According to HISS, one excess H₂O, molecular or hydrolysed into two hydroxyls, in a-GaZnO (Ga:Zn = 1:2) (remark: a learned potential made the glass; not checked against measurements, and a related check on crystals missed) has a site-to-site standard deviation beside voids of the dissociated-minus-intact energy (two hydroxyls minus whole molecule) of 0.27 eV.